1. bare cubic TaN(100), distorted, surface Ta atom (bonded to 5 N, and to Cl of the adsorbate; 0.7 Å below the adsorbate-free surface's top heavy atom; one of 2 alike) beside intact adsorbed MoOCl4, coverage 0.65 per nm²: r²SCAN+rVV10 (remark: the thin slab distorts; the surface is metastable, as it has a lower form; partly dissociated, with a bond stretched by over 18%; at best metastable, as a reacted form is lower) minimum bond distance r_min(Ta–N) 2.12 Å, length of the longest tantalum–nitrogen bond 2.27 Å, substrate–adsorbate bond distance d(Ta–Cl) 2.45 Å